compound	case	method	remark	result
self-trapped holes (a peroxide at charge +2) in amorphous InGaZnO4 of low density (5.24 g/cm³)	on atoms within a few Å of an O site at the top of the valence band, originally bonded to Ga at 1.88 Å, Zn at 1.94 Å, In at 2.01 Å, Fermi level at the conduction band minimum, against the perfect film	HISS	a learned potential made the glass; not checked against measurements, and a related check on crystals missed; one site in one model	formation energy of the defect in the +2 charge state 4.63 eV
CCH2CH2CCCH2CHC adsorbed on Ir(211) precovered with 3.7 O per nm²	1.09 nm² cell	rev-vdW-DF2	this method missed its lab check on clean surfaces; the layer rearranges into a higher form than its reference, and a lower one may exist	formation energy relative to CH4(g) and H2(g) 7.58 eV; change in adsorbate binding energy from the clean surface (positive = weakened, negative = strengthened) 1.53 eV